{"compound": "silicon-I(100)", "method": "DFT-r2SCAN", "valence band maximum below the vacuum level [eV]": 5.11, "measured": "ionisation energy = 5.3 eV (diamond, single crystal, (100) face, clean 2x1 reconstructed surface)"}
{"compound": "cubic magnesium nickel oxide (Mg26NiO27)", "space_group": "Fm-3m", "system": "(100) facet", "method": "DFT-r2SCAN", "valence band maximum below the vacuum level [eV]": 4.60}
{"compound": "trigonal BaAlSiH(11-20)", "space_group": "P3m1", "method": "r²SCAN+rVV10", "valence band maximum below the vacuum level [eV]": 3.75}